DFT results

crystal  system  functional  remark  result
F in place of one Si atom 4.2 Å below the Ru/Si-terminated CsCl-type RuSi(110) surface  -  rev-vdW-DF2  -  vertical position of F above the clean surface's outermost atoms -4.26 Å; F displacement from the ideal lattice site 0.05 Å; minimum F–Ru interatomic distance 2.59 Å; minimum F–Si interatomic distance 2.85 Å; Bader effective charge of F -0.73 e; maximal displacement magnitude among host atoms 0.13 Å
F substituting for one Ni atom at a depth of 1.4 Å in Al-terminated NiAl(100)  F relaxes off the site  rev-vdW-DF2  metastable, as the impurity lies over 1 eV lower away from the site  vertical position of F above the clean surface's outermost atoms -1.82 Å; F displacement from the ideal lattice site 0.83 Å; minimum F–Al interatomic distance 1.96 Å; Bader effective charge of F -1.04 e; maximal displacement magnitude among host atoms 0.44 Å
substitutional F at a site 3.8 Å below the Ir(100) surface  -  rev-vdW-DF2  the real surface reconstructs, unlike this one  vertical position of F above the clean surface's outermost atoms -3.36 Å; F displacement from the ideal lattice site 0.46 Å; minimum F–Ir interatomic distance 2.38 Å; Bader effective charge of F -0.64 e; maximal displacement magnitude among host atoms 0.05 Å
F in place of one Al atom in the top plane of the Al/Ru-terminated RuAl(110) surface  F relaxes off the site  rev-vdW-DF2  -  vertical position of F above the clean surface's outermost atoms 1.41 Å; F displacement from the ideal lattice site 2.35 Å; minimum F–Al interatomic distance 1.79 Å; Bader effective charge of F -0.82 e; maximal displacement magnitude among host atoms 0.26 Å
substitutional F at a top-layer Si site of the Si-terminated TaSi₂(10-12) surface  F relaxes off the site  rev-vdW-DF2  -  vertical position of F above the clean surface's outermost atoms 0.40 Å; F displacement from the ideal lattice site 1.60 Å; minimum F–Ta interatomic distance 2.13 Å; Bader effective charge of F -0.73 e; maximal displacement magnitude among host atoms 0.13 Å
F substituting for one Ru atom in the first layer of the Ru(0001) surface  F relaxes off the site  rev-vdW-DF2  -  vertical position of F above the clean surface's outermost atoms 1.39 Å; F displacement from the ideal lattice site 2.15 Å; minimum F–Ru interatomic distance 2.10 Å; Bader effective charge of F -0.63 e; maximal displacement magnitude among host atoms 0.08 Å
F in place of one N atom in the top plane of the N-terminated ε-TaN(10-11) surface  -  rev-vdW-DF2  metastable, as the impurity lies lower away from the site  vertical position of F above the clean surface's outermost atoms 0.22 Å; F displacement from the ideal lattice site 0.24 Å; minimum F–Ta interatomic distance 2.16 Å; Bader effective charge of F -0.78 e; maximal displacement magnitude among host atoms 0.11 Å
interstitial fluorine impurity just beneath the (110) face of molybdenum  the most weakly bound atom of an adsorbed layer of 5.3 F atoms/nm² (3 per cell), with the others left on the surface, most stable site 2.15 to 4.3 Å deep  rev-vdW-DF2  -  vertical position of F above the clean surface's outermost atoms -3.61 Å; minimum F–Mo interatomic distance 2.05 Å; distance from F to its nearest F neighbor in the adlayer 5.29 Å; Bader effective charge of F -0.81 e
interstitial F atom beneath the tetragonal WSi₂(112) surface with Si termination  1.2 F atoms/nm², most stable site up to 2.15 Å deep  rev-vdW-DF2  -  vertical position of F above the clean surface's outermost atoms -2.16 Å; minimum F–Si interatomic distance 1.78 Å; minimum F–W interatomic distance 2.20 Å; Bader effective charge of F -0.92 e
subsurface F interstitial in NiSi(111) (Ni/Si termination)  axes b < a < c, the most weakly bound atom of an adsorbed layer of 10.4 F atoms/nm² (8 per cell), with the others left on the surface, most stable site up to 2.15 Å deep  rev-vdW-DF2  metastable, as a structure with another adatom moved lies lower  vertical position of F above the clean surface's outermost atoms -1.87 Å; minimum F–Si interatomic distance 1.74 Å; minimum F–Ni interatomic distance 1.94 Å; distance from F to its nearest F neighbor in the adlayer 3.96 Å; Bader effective charge of F -0.89 e
subsurface F interstitial in RhAl(110) (Al/Rh termination)  1.3 F atoms/nm², most stable site 2.15 to 4.3 Å deep  rev-vdW-DF2  -  vertical position of F above the clean surface's outermost atoms -3.13 Å; minimum F–Al interatomic distance 1.78 Å; Bader effective charge of F -0.99 e
fluorine replacing one silicon atom in the topmost atomic plane of the cobalt/silicon-terminated (110) surface of CoSi₂  F relaxes off the site  rev-vdW-DF2  -  vertical position of F above the clean surface's outermost atoms 1.40 Å; F displacement from the ideal lattice site 2.37 Å; minimum F–Si interatomic distance 1.64 Å; Bader effective charge of F -0.85 e; maximal displacement magnitude among host atoms 0.09 Å